Calculated properties

## BaMgCdCl6 [P-31c]
r2SCAN+rVV10 results
Ba 5p orbital occupancy per atom: 6.0
centre of gravity of the occupied Ba 5p states with respect to the top of the valence band: -10.53 eV
Cd 4d orbital occupancy per atom: 10
centre of gravity of the occupied Cd 4d states with respect to the top of the valence band: -6.21 eV
Cl 3p orbital occupancy per atom: 5.8
centre of gravity of the occupied Cl 3p states with respect to the top of the valence band: -1.19 eV

## Al1 Te2 Zr6 [P-62m, No. 189]
r²SCAN results
free-carrier plasma frequency: 1.96 eV
RMS Fermi velocity: 2.09 ×10⁵ m/s
resistivity–mean free path product (ρλ): 29.5 ×10⁻¹⁶ Ω m²
ħω_p,min: 1.73 eV
maximum plasma frequency: 2.07 eV
ρ_0λ along the best axis: 26.9 ×10⁻¹⁶ Ω m²

## Fe1 Ga1 O6 Sb1 [C2/c, No. 15]
r2SCAN+U results
Sb 5s orbital occupancy per atom: 0.7
centre of gravity of the occupied Sb 5s states with respect to the top of the valence band: -7.98 eV
Sb 5p orbital occupancy per atom: 1.0
centre of gravity of the occupied Sb 5p states with respect to the top of the valence band: -4.50 eV
O 2p orbital occupancy per atom: 5.0
centre of gravity of the occupied O 2p states with respect to the top of the valence band: -2.62 eV

## Bi1 Ca2 O6 Tm1 [R3, No. 146]
r²SCAN results
effective mass of electrons: 0.67 mₑ